First-principles data

Q: What does PET-MAD-S 1.6 (machine-learned potential) give for hexagonal Zr4InCdC2 in P-6m2, hexagonal (remark: without LO-TO splitting)?
A: The highest-frequency Γ mode without LO–TO splitting is 542 cm⁻¹.